{"compound": "Hf2Zr3Ge5", "space_group": "R-3m", "method": "r2SCAN", "mean energy of a set of vacancies [eV]": 2.83}
{"compound": "TiRu4AlSi2", "space_group": "P4/mmm", "method": "r2SCAN", "mean energy of a set of vacancies [eV]": 2.40}
{"compound": "HfTa3Si2", "space_group": "Cmmm, orthorhombic", "method": "r2SCAN", "mean energy of a set of vacancies [eV]": 2.74}
{"compound": "B2 CoAl", "method": "r2SCAN", "mean energy of a set of vacancies [eV]": 1.71}
{"compound": "PaGe2", "space_group": "Cmcm, orthorhombic", "method": "r2SCAN", "mean energy of a set of vacancies [eV]": 1.89}
{"compound": "WRu2Os", "space_group": "Cmcm, orthorhombic", "method": "r2SCAN", "mean energy of a set of vacancies [eV]": 3.09}
{"compound": "VRu2Ir2", "space_group": "C2/c, monoclinic", "method": "r2SCAN", "mean energy of a set of vacancies [eV]": 2.57}
{"compound": "Ta3NbSi2", "space_group": "Cmmm", "method": "PBEsol", "mean energy of a set of vacancies [eV]": 2.76}
{"compound": "Y2CuAl3", "space_group": "P63/mmc, hexagonal", "method": "r2SCAN", "mean energy of a set of vacancies [eV]": 1.69}
{"compound": "Fe2Pd", "space_group": "Fd-3m, cubic", "method": "r2SCAN", "mean energy of a set of vacancies [eV]": 1.21}
{"compound": "Sc2Fe3Co", "space_group": "P4332, cubic", "method": "r2SCAN", "mean energy of a set of vacancies [eV]": 2.97}
{"compound": "LaRu2Ge2", "space_group": "I4/mmm, tetragonal", "method": "r2SCAN", "mean energy of a set of vacancies [eV]": 2.54}